N-doped tetragonal (P42/nmc) ZrO$_2$ with N on 3.12% of anion sites and charge-compensating O vacancies on 1.56% of O sites, unstrained Zr$_{32}$O$_{61}$N$_2$ supercell
functional: r2SCAN+rVV10
remark: this method missed its lab check
E − E_Pca2_1: 10.6 meV per formula unit

HfO$_2$ + 3.12 at.% Te (cation basis), orthorhombic Pbca, antipolar, cell and ions relaxed to zero stress, single Hf$_{31}$TeO$_{64}$ SQS cell
functional: HSE06 on r2SCAN+rVV10 geometries
remark: not checked against measurements
E − E_Pca2_1: -8.6 meV per formula unit

N-doped monoclinic Hf$_{0.5}$Zr$_{0.5}$O$_2$ (P21/c) with N on 6.25% of anion sites and charge-compensating vacancies on 3.12% of O sites, cell and ions relaxed to zero stress, single Hf$_{16}$Zr$_{16}$O$_{58}$N$_4$ SQS cell
functional: DFT-PBEsol
remark: not checked against measurements
E − E_Pca2_1: -62.5 meV per formula unit

Hf$_{0.5}$Zr$_{0.5}$O$_2$ with the monoclinic P21/c structure, Be acceptors on 3.12% of the cation sublattice, O-site vacancies (1.56%) providing charge compensation, cell and ions relaxed to zero stress, single Zr$_{16}$Hf$_{15}$BeO$_{63}$ SQS cell
functional: DFT (r2SCAN)
remark: not checked against measurements
E − E_Pca2_1: -55.1 meV per formula unit

tetragonal (P42/nmc) Hf0.5Zr0.5O2 with Gd on 6.25% of the cation sites, Ce on 3.12% of the cation sites and compensating vacancies on 1.56% of the O sites, stress-free, one quasi-random Zr15Hf14Gd2CeO63 cell
functional: r2SCAN+rVV10
remark: this method missed its lab check
E − E_Pca2_1: 13.2 meV per formula unit

antipolar o-Hf$_{0.5}$Zr$_{0.5}$O$_2$ (Pbca) with 6.25% Pb cation substitution compensated by 3.12% vacancies on the O sublattice, cell and ions relaxed to zero stress, single Hf$_{15}$Zr$_{15}$Pb$_2$O$_{62}$ SQS cell
functional: r2SCAN+rVV10
remark: not checked against measurements
E − E_Pca2_1: -17.2 meV per formula unit

P42/nmc HfO$_2$ with 25 cation% Zr layered plane by plane into adjacent cation planes normal to the polar phase's c-axis, unstrained Hf$_{24}$Zr$_8$O$_{64}$ supercell
functional: DFT (r2SCAN)
remark: the same calculation in r2SCAN+rVV10 missed its lab check
E − E_Pca2_1: 69.7 meV per formula unit

Al,Ce-codoped t-HfO$_2$ (P42/nmc) with 12.5% Al and 6.25% Ce on the cation sublattice and 3.12% of O sites vacant for charge compensation, cell and ions relaxed to zero stress, single Hf$_{26}$Al$_4$Ce$_2$O$_{62}$ SQS cell
functional: r2SCAN+rVV10
remark: this method missed its lab check; the tetragonal cell is distorted, and is tetragonal only on average
E − E_Pca2_1: -41.5 meV per formula unit